First-principles data

W (110), bare, reaction BuCHCH2 → C6H11* + H* (by C-H scission; BuCHCH2 = 1-hexene), 1.13 nm² surface unit cell, gas-phase pressure of 10 Pa by transition-state theory on optB88-vdW//r²SCAN+rVV10 (remark: r2SCAN+rVV10 missed its lab check on sticking probabilities) → Arrhenius activation energy of the reaction from the adsorbed state (250 °C) 0.25 eV, log10 of the rate constant of the reaction from the adsorbed state in s⁻¹ (250 °C) 10.7, log10 of the reverse rate constant in s⁻¹ (250 °C) 7.6, log10 of the reaction probability per collision (250 °C) 0.0
diamond cubic Si (space group Fd-3m), interstitial Zn, neutral by HSE06 (partly with r²SCAN force constants) + T-matrix (remark: not checked against measurements; from a small supercell, whose images affect the defect strongly) → resonant phonon-scattering frequency 2.7 THz
4-monolayer WS₂ film with an AbA BaB AcA CaC layer arrangement, stacking listed bottom to top, anions in uppercase by rev-vdW-DF2 (remark: not checked against measurements) → spacing between the facing atomic planes of layers 1 and 2 (from the bottom) 3.056 Å, spacing between the facing atomic planes of layers 2 and 3 (from the bottom) 3.050 Å, spacing between the facing atomic planes of layers 3 and 4 (from the bottom) 3.056 Å
amorphous-phase In₂O₃, In atom (bonded to 5 O; 3.10 Å from the defect) at interstitial H (charge -1; as a hydroxyl; nearest metals In at 2.6 Å, In at 2.7 Å, In at 2.8 Å, In at 2.8 Å and In at 3.1 Å) by LAK on r²SCAN geometries (remark: such values missed their lab check, which had only other elements; a learned potential made the glass; it may ionize in a larger cell; metals trap two of the electrons, and in HSE06 such forms are almost never as stable as charge +1; includes a lasting rearrangement of the glass) → quadrupole coupling C_Q of ¹¹⁵In -80 MHz
amorphous SiO₂ with 4.1 Si-CH₃ groups/nm², C atom (in C2H5; bonded to 3 H and C) of reacted AlEt3 (split into C4H10Al (on O) and C2H5 (on Si)), coverage 0.69 × 10¹⁴ cm⁻² by r²SCAN ΔSCF on r²SCAN+rVV10 geometries (remark: its lab check passed, but had no case like this; one small patch, and a learned potential made the glass; other products may be lower) → core-level C 1s binding energy (from the vacuum level of the adsorbate-free surface, calibrated to one measured line) 290.03 eV
amorphous In-Ga-Zn-O (In:Ga:Zn = 4:2:3), In atom (with a share of the trapped electrons; neighbours O at 2.07, 2.16, 2.19 and 2.23 Å; nearest metal In at 2.94 Å; 2.0 Å from the defect) at an O vacancy (charge 0; the missing O was bonded to 3 In; nearest metals In at 1.6 Å, In at 2.0 Å, In at 2.2 Å, Ga at 3.0 Å and Zn at 3.2 Å) by r2SCAN meta-GGA (remark: such values missed their lab check, which had only other elements; a learned potential made the glass; the sign means little, as η is near 1) → quadrupole coupling C_Q of ¹¹⁵In -87 MHz, field-gradient asymmetry η 0.96
diffusion of the Al vacancy along the coincidence interface of RuAl(110) with Si-terminated 3C-SiC(111), lattices matched 13:20 by surface cells, in-plane rotation 16.1°, SiC lattice strained to fit by 0.8% and -1.3% by RPBE (remark: the same calculation in r2SCAN missed its lab check; an idealized interface) → migration barrier (along [001]) 2.49 eV, migration barrier (along [1-10]) 2.49 eV
LiMgPdSb (space group F-43m), r2SCAN structure by LAK + Boltzmann transport with a constant mean free path (remark: the same calculation in r2SCAN missed its lab check; the lattice has imaginary phonons at 295 K in one or more functionals) → ordinary weak-field Hall coefficient at 295 K (negative if electron-like) 6.35 ×10⁻¹⁰ m³/C
InGaZnO₄:Sn (R3m) at a doping concentration of 7.7×10²⁰ cm⁻³ (6.25% of Ga replaced), crystalline, Ga and Zn in distinct layers, ordered neutral dopants, lattice constants fixed at pristine r2SCAN values, SOC neglected by TASK on r²SCAN geometries (remark: not checked against measurements) → Fermi level above the conduction band edge 0.878 eV
bare Mo(110), reaction W(CO)6 → W(CO)5* + CO* (dissociative adsorption), 1.12 nm² cell by r²SCAN+rVV10 → zero-point correction to the activation barrier (from the adsorbed state) -0.02 eV, zero-point correction to the transition-state energy (relative to the separated reactants) -0.12 eV, zero-point correction to the adsorption energy before reaction -0.11 eV, zero-point correction to the reaction energy (from the separated reactants to the product) -0.11 eV
amorphous In-Ga-Zn-O (In:Ga:Zn = 2:1:1), Ga atom (neighbours O at 1.78, 1.80 and 1.85 Å; nearest metal In at 3.04 Å; 2.18 Å from the defect) at an O vacancy (charge +1; the missing O was bonded to 3 In and 1 Ga; nearest metals In at 1.9 Å, Ga at 2.2 Å, In at 2.7 Å, In at 3.4 Å and In at 3.6 Å) by LAK on r²SCAN geometries (remark: a learned potential made the glass; this form is never the stable one in HSE06) → net s spin on the atom (in its PAW sphere) 0.029 electrons, net p spin on the atom (in its PAW sphere) 0.054 electrons, net d spin on the atom (in its PAW sphere) 0.015 electrons
(Li, Nb)-codoped w-GaN with Li on 8.33% and Nb on 8.33% of cation sites, fully relaxed Ga₄₀Li₄Nb₄N₄₈ supercell, one special quasi-random structure by r2SCAN meta-GGA (remark: not checked against measurements) → lattice constant a 3.225 Å, lattice constant c 5.180 Å
the aqueous cleavage of the Si-N bond of Si(NHSiH3)3-NH2 (a cluster model of silicon nitride) by HF with HCl, 3 further explicit waters, etchant at 1 mol/L, its parts already together, associative path by ωB97M-V/SMD//B3LYP-D4 (remark: this method missed its lab check) → Gibbs energy of the reactant complex relative to the separated reactants (25 °C) -33.8 kJ/mol, Gibbs energy of the first transition state relative to the separated reactants (Si-F forms and H transfer, 25 °C) -15.5 kJ/mol, Gibbs energy of the first intermediate relative to the separated reactants (adduct, 25 °C) -58.1 kJ/mol, Gibbs energy of the second intermediate relative to the separated reactants (adduct, 25 °C) -82.0 kJ/mol, Gibbs energy of the third transition state relative to the separated reactants (Si-N breaks, 25 °C) -45.6 kJ/mol, Gibbs energy of the product complex relative to the separated reactants (25 °C) -116.7 kJ/mol
Ni₂In₃ (space group P3̄m1) by r2SCAN meta-GGA (remark: not checked against measurements) → share of the Fermi surface area (open sheets) 72 %, share of the Fermi surface area (closed hole pockets) 18 %, share of the Fermi surface area (closed electron pockets) 11 %
amorphous In-Ga-Zn oxide (In:Ga:Zn = 1:1:4), Zn atom (bonded to 4 O at 1.88 to 2.08 Å) (the highest in coupling of 3 such), defect-free, quenched sample 2 by r2SCAN meta-GGA (remark: such values missed their lab check; a learned potential made the glass) → quadrupole coupling C_Q of ⁶⁷Zn 22.5 MHz, field-gradient asymmetry η 0.35
(N₂)_i in amorphous In–Ga–Zn–O (In:Ga:Zn = 5:1:6), charge 0, as an N2 molecule, with N bonded to no metal, and N bonded to In at 2.57 Å by r2SCAN meta-GGA (remark: a learned potential made the glass) → N-N bond length 1.095 Å, highest harmonic wavenumber of the defect's atoms, with the host held 2367 cm-1, mean Bader charge of that N -0.06 e
amorphous InGaZnO4, O atom (neighbours Ga at 1.85 Å (which has 4 O), Zn at 1.94 Å (4 O), Zn at 1.98 Å (4 O); 2.39 Å from the defect) at interstitial H (charge 0; as H on metal; nearest metals Zn at 2.0 Å, Ga at 2.3 Å, Ga at 2.5 Å, Zn at 2.6 Å and Zn at 2.7 Å) by r2SCAN meta-GGA (remark: a learned potential made the glass; the structure isn't a minimum in HSE06; this form is never the stable one in HSE06) → net s spin on the atom (in its PAW sphere) 0.003 electrons, net p spin on the atom (in its PAW sphere) 0.049 electrons
Rh₃Te₄ (space group C2/m), crystal structure from r²SCAN, cell edges b, c, a in order of increasing length by r²SCAN + SOC + Boltzmann transport with a constant mean free path (remark: not checked against measurements) → transverse orbital magnetoresistance Δρ/ρ (averaged over three axes, with field times mean free path at 100 T nm) 1.3 %, transverse orbital magnetoresistance Δρ/ρ (averaged over three axes, with field times mean free path at 1000 T nm) 43 %, longitudinal orbital magnetoresistance Δρ/ρ (averaged over three axes, with field times mean free path at 100 T nm) 0.81 %, longitudinal orbital magnetoresistance Δρ/ρ (averaged over three axes, with field times mean free path at 1000 T nm) 25 %
A-type lanthanum oxide, Nᵢ center by r2SCAN meta-GGA → distance from the N atom to its nearest neighbour, O (charge +3) 1.29 Å, distance from the N atom to its nearest neighbour, O (charge +2) 1.38 Å, distance from the N atom to its nearest neighbour, O (charge +1) 1.26 Å, distance from the N atom to its nearest neighbour, O (charge 0) 1.34 Å, distance from the N atom to its nearest neighbour, O (charge -1) 1.40 Å
YCuSi (space group P6₃/mmc), r2SCAN-optimized geometry by r²SCAN + SOC → mean Fermi velocity 4.43 ×10⁵ m/s
C2/m β-Ga₂O₃ as a free-standing (010) film of 10 cation layers, reference cell for hkl: 12.2 × 3.0 × 5.8 Å, adsorbate loading per face: 3 HCl per 69 Å² by r²SCAN+rVV10 (remark: not checked against measurements; sensitive to the arrangement of H) → mean cation Bader charge in cation layer 1 (counted from the face with the higher vacuum level) 1.88 e, mean cation Bader charge in cation layer 2 (counted from the face with the higher vacuum level) 1.94 e, mean cation Bader charge in cation layer 3 (counted from the face with the higher vacuum level) 1.96 e, mean cation Bader charge in cation layer 4 (counted from the face with the higher vacuum level) 1.96 e, mean cation Bader charge in cation layer 5 (counted from the face with the higher vacuum level) 1.95 e, mean cation Bader charge in cation layer 6 (counted from the face with the higher vacuum level) 1.96 e
bare molybdenum(110) versus amorphous Ta₂O₅, OH coverage 4.7 nm⁻², initial uptake of bis(tert-butylimido)bis(dimethylamido)molybdenum with no inhibitor, precursor supplied at 10 Pa by transition-state theory on r²SCAN+rVV10 (no better than guessing on published processes) (remark: this method missed its lab check on sticking probabilities; first steps on ideal surfaces, not a film's selectivity; one patch of a glass that a learned potential made; the slab has a lower form; this approach missed its lab check on selectivity; uptake on Mo(110) may be too high; uptake on Ta2O5 may be too high) → log10 of the uptake rate on Mo(110) over that on Ta2O5 (150 °C) 0.0, log10 of the uptake rate on Mo(110) over that on Ta2O5 (250 °C) 0.0, log10 of the uptake rate on Mo(110) over that on Ta2O5 (350 °C) 0.0
(Sr, Ti)-codoped w-AlN with Sr on 4.17% and Ti on 4.17% of cation sites, zero external stress, random alloy modelled by one Al₄₄Sr₂Ti₂N₄₈ SQS, no domain walls by r²SCAN+rVV10 → clamped-ion piezoelectric constant e33 -0.48 C/m², internal-strain part of the piezoelectric constant e33 2.11 C/m², clamped-ion elastic constant C33 441 GPa
aqueous cleavage of the Si-O bond of Si(OH)2-O in the ring Si(OH)2O(Si(OH)2O) (a cluster model of strained SiO2) by F⁻, plus 3 explicit H2O, etchant conc. 1 M, proceeding associatively by PBE0-D3(BJ)/SMD//B3LYP-D4 (remark: this method missed its lab check; the change with temperature is unreliable) → log10 of the Eyring rate per bond in s⁻¹ (80 °C, 1 mol/L of etchant) 7.9